DFT results

When Pm(SeO3)Cl (No. 62) is calculated with r2SCAN, the electron density of states mass is 12 m_e, the effective density of conduction states at 300 K is 1.1e+21 per cm³, the distance to the next conduction band is 0.00 eV, the hole mass is 6.4 m_e, the hole density of states mass is 9.3 m_e and the effective density of valence states at 300 K is 7.1e+20 per cm³.

When magnesium ruthenium hydride (Mg2RuH4) (No. 63) is calculated with r2SCAN, the electron density of states mass is 1.4 m_e, the effective density of conduction states at 300 K is 4.1e+19 per cm³, the distance to the next conduction band is 0.00 eV, the hole mass is 0.53 m_e, the hole density of states mass is 0.62 m_e and the effective density of valence states at 300 K is 1.2e+19 per cm³.

When barium osmium oxide (Ba11Os4O24) (No. 88) is calculated with r2SCAN, the electron density of states mass is 6.6 m_e, the effective density of conduction states at 300 K is 4.2e+20 per cm³, the distance to the next conduction band of its spin is 0.00 eV, the hole mass is 20 m_e, the hole density of states mass is 13 m_e and the effective density of valence states at 300 K is 1.2e+21 per cm³.

We ran r2SCAN+rVV10 on potassium lithium yttrium chloride (KLiYCl5) (No. 15) and found that its electron density of states mass is 3.3 m_e, its effective density of conduction states at 300 K is 1.5e+20 per cm³, its distance to the next conduction band is 0.14 eV, its hole mass is 5.1 m_e, its hole density of states mass is 5.7 m_e and its effective density of valence states at 300 K is 3.4e+20 per cm³.

When rubidium ruthenium oxide (Rb3RuO3) (No. 63) is calculated with r2SCAN, the electron density of states mass is 14 m_e, the effective density of conduction states at 300 K is 1.3e+21 per cm³, the distance to the next conduction band of its spin is 0.14 eV, the hole mass is 23 m_e, the hole density of states mass is 13 m_e and the effective density of valence states at 300 K is 1.2e+21 per cm³.

When lanthanum chromium tin sulfide (La6CrSn2S14) (No. 1) is calculated with r2SCAN, the electron density of states mass is 4.6 m_e, the effective density of conduction states at 300 K is 2.5e+20 per cm³, the distance to the next conduction band of its spin is 0.04 eV, the hole density of states mass is 12 m_e, the effective density of valence states at 300 K is 1.1e+21 per cm³ and the distance to the next valence band of its spin is 1.06 eV.

We ran r2SCAN+U on MgCoTeO6 (P-31c) and found that its electron density of states mass is 7.0 m_e, its effective density of conduction states at 300 K is 4.6e+20 per cm³, its distance to the next conduction band of its spin is 0.00 eV, its hole mass is 8.5 m_e, its hole density of states mass is 13 m_e and its effective density of valence states at 300 K is 1.2e+21 per cm³.

When cesium strontium vanadium oxide (CsSrVO4) (No. 11) is calculated with r2SCAN, the electron density of states mass is 4.1 m_e, the effective density of conduction states at 300 K is 2.1e+20 per cm³, the distance to the next conduction band is 0.02 eV, the hole mass is 16 m_e, the hole density of states mass is 18 m_e and the effective density of valence states at 300 K is 1.9e+21 per cm³.